DFT results

Formula  Space group  Case  Functional  E_f [eV per atom]  measured
S3 Sc2 Y1  P-3m1  -  r2SCAN  -2.1  -
Y2NiRh4B4  Fmmm  -  r2SCAN  -0.7  -
B2 Ir5 Ni1 Sc2  P4/mbm  -  r2SCAN  -0.8  -
Au32 O1  Pm-3m  spin polarisation off  r2SCAN  0.0  -
P1 Rh48 W23  Pm  spin polarisation off  r2SCAN  -0.3  -
β-zinc tetraborate  -  -  HSE06  -2.3  -
Ca1 Pd2 Sc1  Fm-3m  -  r2SCAN  -0.7  -
Ni3Si4  R-3m  -  r2SCAN  -0.4  -
ordered AgGa0.5Al0.5S2  I-4  -  HSE06  -0.8  -
Mn3Zn11  Cmmm  -  r2SCAN  -0.1  -
Ge3 Sc5  P6_3/mcm  spin polarisation off  r²SCAN+rVV10  -0.9  -
Cu1 Si2  Fm-3m  -  r2SCAN  0.3  -
Mg2 Pd5 Tl1  Pbam  -  r2SCAN  -0.5  -
CaPb31Se32  Pm-3m  -  r²SCAN+rVV10  -0.7  -
N1 Si3 V5  P6_3/mcm  -  r2SCAN  -0.8  -
3C-silicon carbide  -  spin polarisation off  r2SCAN  -0.3  SiC (β, cubic, F-43m): formation enthalpy = -65.3 kJ/mol (298 K)
As2 Cu1 Ga3 Te2  P-4m2  -  HSE06+D3  -0.4  -
Ag2GeO3  P212121  -  r2SCAN  -1.0  -
Nb6Si5  Ibam  -  r2SCAN  -0.6  -
ordered Mg0.5Cd0.5Te0.75Se0.25  P-4m2  -  r²SCAN+rVV10  -0.9  -
In2 S1 Sn1  I-42d  -  HSEsol  -0.2  -
C16 Cr1 Ta8 Zr7  P-1  -  PBEsol  -0.8  -
ScZr2NbC4  Cmmm  -  r2SCAN  -0.9  -
As2 Sb4 Se3  P-3m1  -  rev-vdW-DF2  -0.1  -
chalcopyrite ZGP  -  -  HSE06+D3  -0.3  formation enthalpy = -96.7 kJ/mol
RePt2  Immm  -  r2SCAN  -0.1  -
Mo31 S64 Zr1  P-6m2  -  r²SCAN+rVV10  -1.0  -
Ba2 Mn1 O3  C2/c  -  r²SCAN+U  -2.6  -
Co1 Se4 Th5  I4/m  -  r2SCAN  -1.5  -
Bi8 Ge5 O24 Pb1  I-4  -  r2SCAN  -1.5  -
Cu1 Nb1 O3  R-3  -  r2SCAN  -2.1  -
rock-salt RbBr  Fm-3m  -  r²SCAN+rVV10  -2.0  formation enthalpy = -389.1 kJ/mol, or -2.016 eV/atom (B1, 298 K)